formula  space group  system  functional  out-of-plane strain normal to (0001) [%]
Mn-Fe-Co-Ni compound MnFeCo3Ni3  R-3m  (0001)-plane biaxial strain: +0.8%  PBEsol  -0.333